First-principles data

CH3CHOH* → CH3CHO* + H* on Rh(111) by RPBE//rev-vdW-DF2 → activation energy (Ea) relative to the adsorbed reactant state 0.77 eV
CH2NH2* → CH2NH* + H* on Ru(10-15) by rev-vdW-DF2 (remark: this method missed its lab check) → activation energy (Ea) relative to the adsorbed reactant state 1.06 eV
CH3CO* → CH2CO* + H* on Mo(110) by rev-vdW-DF2 (remark: this method missed its lab check) → activation energy (Ea) relative to the adsorbed reactant state 0.42 eV
CH3CO* → CH2CO* + H* on Ni(111) by optB88-vdW//rev-vdW-DF2 (remark: the same calculation in rev-vdW-DF2 missed its lab check) → activation energy (Ea) relative to the adsorbed reactant state 0.89 eV
reaction Al(CH3CH(CH2)CH3)(iPr-amd)* → Al(CH3CH(CH2)CH3)* + iPr-amd* on Al/Co-terminated CoAl(110), iPr-amd: N,N'-diisopropylacetamidinate by rev-vdW-DF2 (remark: this method missed its lab check) → activation energy (Ea) relative to the adsorbed reactant state 0.55 eV
AlH(CH2CHCH2)* → AlH* + CH2CHCH2* on Al/Ni-terminated NiAl(110) by r2SCAN+rVV10//rev-vdW-DF2 (remark: the same calculation in rev-vdW-DF2 missed its lab check) → activation energy (Ea) relative to the adsorbed reactant state 0.66 eV
the reaction Si2Cl6* → SiCl2SiCl3* + Cl* on Si-terminated C49-TiSi2(021) (axes a < c < b) by optB88-vdW//rev-vdW-DF2 (remark: the same calculation in rev-vdW-DF2 missed its lab check) → activation energy (Ea) relative to the adsorbed reactant state 0.50 eV, energy of the activated complex relative to the reactant in the gas phase -0.14 eV
the reaction SiCl2F* → SiCl2* + F* on Si-terminated tetragonal WSi2(112) by rev-vdW-DF2 (remark: this method missed its lab check) → activation energy (Ea) relative to the adsorbed reactant state 0.83 eV